NaBaCdBi in F4̄3m, cubic, temperature: 300, bands: hse06, carriers: holes, doping: 19 / AMSET without the carriers' screening of phonons (r2SCAN's bands fitted to HSE06's, with spin-orbit coupling) / 1/τ_POP (holes, pure crystal, 300 K) 27.1 per ps / S (AMSET, p = 10¹⁹ cm⁻³, T = 300 K) 341 μV K⁻¹
half-Heusler TiNiSi, temperature: 300, bands: hse06, carriers: holes, doping: 19 / AMSET without the carriers' screening of phonons (r2SCAN's bands fitted to HSE06's, with spin-orbit coupling) / 1/τ_POP (holes, pure crystal, 300 K) 12.8 per ps / S (AMSET, p = 10¹⁹ cm⁻³, T = 300 K) 477 μV K⁻¹